First-principles data

crystal & space group & system & theory & remark & result \\
\hline
PdNi2 & I4/mmm & no spin & PBEsol & doubtful: it includes the strain energy of another functional's geometry & total energy relative to the FM-initialised calculation 65.61 meV per Ni atom \\
ordered In$_{0.2}$Sc$_{0.8}$N & I4/m & - & PBEsol & - & lattice parameter along the a axis 7.130 Å; length of lattice vector c 4.496 Å; crystal density 5.299 g cm⁻³; average nearest-neighbor distance 2.188 Å \\